Simulation summary

When Si [C2/m] (+1.2% uniaxial strain along [100]) is calculated with optB88-vdW, the hole mass (harmonic mean over directions) is 0.255 m_e. In experiments on unstrained Si (diamond, Fd-3m), the hole mass is 0.5 m_e (298 K). We ran GGA-PBE on ordered Zr0.5Ti0.5Se2 [I-4m2, tetragonal] and found that its calculated band gap is 0.00 eV. When Ti8CN3 [P2/m, monoclinic] (at 9 GPa) is calculated with PET-OMat-S (machine-learned potential), the volume is 12.1 Å³/atom. We ran GGA-PBE on InGa2Al3P6 [Cm] (remark: doubtful: it includes the strain energy of another functional's geometry) and found that its energy of formation is -0.48 eV/atom.